HSE06 hybrid DFT run on Si(110)/SiO2 system, Si dangling bond (backed by three Si, a centre of the Pb family) with added H near the interface, 0.8 Å from interface 2 on the Si side (remark: one site in one model; a lower structure may be missing; this method missed its lab check) finished: E_bind (EF at Si VBM, relative to interstitial H at 7.7 Å depth in Si, positive = bound) = 1.80 eV, energy gained on trapping H from an interstitial site 7.7 Å deep in the Si with EF at Si midgap = 2.53 eV, binding energy Eb vs. H_i located 7.7 Å into the Si (EF at the Si CBM, positive = bound) = 2.41 eV